## ZnHfN2 (I-42d), (110) surface, 5.0 Å film
DFT-HSE06 results
computed E_gap: 2.0 eV

## KCuF₃ (potassium trifluorocuprate(II)) (Pm3̄m, No. 221), neutral missing F atom, supercell size: 40 atoms, reference: pure elements
DFT-HSE06 results
remark: doubtful: it includes the strain energy of another functional's geometry
defect formation energy: 1.5 eV

## VWGeSi3 (P4mm), (110) surface, 4.5 Å film
DFT-r2SCAN results
computed E_gap: 0.0 eV

## Sc₄PdAg₃ (P4/mmm, No. 123)
DFT-PBEsol results
volume per atom: 19 Å3/atom

## Ca₂WO₅ (C2, No. 5), substitutional Ag impurity at the Ca site, 1 in every 8 substituted
DFT-HSE06 results
energy of substitution: 7.4 eV

## TiTa8 (I4/mmm), (100) surface, 9.8 Å film
EAM (force field) results
surface energy σ: 2.5 J m⁻²

## MnRhNiGa(110) slab (F4̄3m, No. 216), 4.2 Å slab
PBEsol+SOC results
remark: doubtful: it includes the strain energy of another functional's geometry
surface energy σ: 1.9 J m⁻²

## InAsS₃ (Pnma, No. 62)
DD-RSH-CAM results
computed widest DOS gap near the Fermi level EF: 1.810 eV
computed electronic gap between occupied and empty levels: 1.810 eV

## Ta₈Sn(100) slab (I4/mmm, No. 139), 14.7 Å slab
DFT-r2SCAN results
mean distance to the closest neighbouring atom: 2.805 Å
film thickness (nucleus to nucleus): 12.91 Å
smallest interatomic separation: 2.665 Å

## InGaAs₂(112̄0) slab (R3̄m, No. 166), 9.6 Å slab
r²SCAN+SOC results
near-Fermi-level density of states (DOS, window half-width ≈ 0.2 eV): 0.173 states/eV per atom

## Mg₆Ga₂N(111) slab (Fm3̄m, No. 225), 9.9 Å slab
DFT-r2SCAN results
mean distance to the closest neighbouring atom: 2.316 Å
film thickness (nucleus to nucleus): 7.561 Å
smallest interatomic separation: 2.111 Å

## K₂Sn₃Te₅ (C2/m, No. 12)
DFT-PBEsol results
bulk elastic modulus: 20 GPa

## CrAu₈Ag₂(010) slab (P1̄, No. 2), 9.8 Å slab
DFT-HSE06 results
remark: not the ground state
vacuum work function: 4.8 eV

## La₄CuPdSn₈ (Cm, No. 8)
vdW-DF2 results
near-Fermi-level density of states (DOS, window half-width ≈ 0.4 eV): 0.406 states/eV per atom

## La3InSn3 (C2/m)
DFT-HSE06 results
computed E_gap: 0.0 eV

## ZrAgZn₂ (Fm3̄m, No. 225), substitutional Al impurity at the Zn site, 1 in every 16 substituted
r²SCAN+SOC results
near-Fermi-level density of states (DOS, window half-width ≈ 0.4 eV): 0.410 states/eV per atom

## SnPt₃Se₈ (P3̄m1, No. 164)
rVV10 results
near-Fermi-level density of states (DOS, window half-width ≈ 0.4 eV): 0.253 states/eV per atom

## Au₅In₂(001) slab (C2/c, No. 15), 11.3 Å slab
AM05 results
remark: doubtful: it includes the strain energy of another functional's geometry
surface energy σ: 1.2 J m⁻²

## NiB (nickel monoboride) (I4₁/amd, No. 141), (110) face, 5.2 Å slab
DFT (LDA) results
computed E_gap: 0.0 eV
observed: bulk NiB (Cmcm): band gap = 0 eV (metallic, no gap)

## Sc₄InS₂ (Cmcm, No. 63), neutral missing S atom, calculated in a cell of 28 atoms
DFT-PBEsol results
remark: doubtful: it relaxed to a cell whose proportions differ from the given one's by over 8%
near-Fermi-level density of states (DOS, window half-width ≈ 0.4 eV): 0.690 states/eV per atom

## SnGe₄Se₂Te₃ (R3m, No. 160)
MACE-MPA-0 (machine-learned potential) results
remark: without LO-TO splitting
highest phonon wavenumber at q = 0 (without LO–TO splitting): 176 cm⁻¹

## ScAl₃N₄ (Amm2, No. 38), substitutional C impurity at the N site (next to 4 Al), 1 in every 32 substituted
PBEsol+SOC results
M_tot per cell: 0.999 μB
maximum local spin moment: 0.287 μB
maximum on-site orbital magnetic moment (absolute value): 0.001 μB

## ZnCdSi₂As₄ (I4̄, No. 82)
SevenNet-l3i5 (machine-learned potential) results
volume per atom: 24 Å3/atom

## Ruddlesden-Popper distrontium titanate (I4/mmm, No. 139), substitutional Er impurity at the Sr site, 1 in every 10 substituted
DFT-PBEsol results
remark: doubtful
M_tot per cell: 2.61 μB
maximum local spin moment: 2.554 μB

## Co4Pt3Pd (P4/mmm), Fe substituting for Pt (site 2 of 2), 16.7% Fe
PBEsol+DMFT results
max. long-lived d moment (PM state): 2.641 μB
max. instantaneous d moment: 2.855 μB

## Ag4Cu (P4/nmm), (100) surface, 5.7 Å film
DFT-HSE06 results
computed E_gap: 0.0 eV

## U₂N₂Te(101) slab (I4/mmm, No. 139), 11.0 Å slab
BLYP results
remark: doubtful: it includes the strain energy of another functional's geometry
surface energy σ: 0.8 J m⁻²

## W₃Te₄(0001) slab (R3̄, No. 148), 7.8 Å slab
DFT-HSE06 results
remark: doubtful: it includes the strain energy of another functional's geometry
surface energy σ: 0.7 J m⁻²

## Cd₅Hg₂ZnS₈ (P1, No. 1), neutral Cd self-interstitial, calculated in a cell of 32 atoms
GAM results
computed widest DOS gap near the Fermi level EF: 0.593 eV
computed electronic gap between occupied and empty levels: 0.593 eV

## Ti₃Cu₃O (Fd3̄m, No. 227), substitutional Al impurity at the Cu site (12-fold site), 1 in every 12 substituted
DFT-r2SCAN results
lattice constant a: 11.18 Å
average distance from the dopant site to its 12 nearest neighbors: 2.652 Å
relative change in volume per atom: 0.695 %

## Ti₆IrCo (I4/mmm, No. 139)
DFT-HSE06 results
magnetization M: 0.2 Bohr magnetons per atom

## InGa2AlSb4 (P-4m2), neutral In-on-Al antisite, 32-atom cell
GW (G0W0 from r²SCAN) results
computed widest DOS gap near the Fermi level EF: 0.759 eV
computed electronic gap between occupied and empty levels: 0.759 eV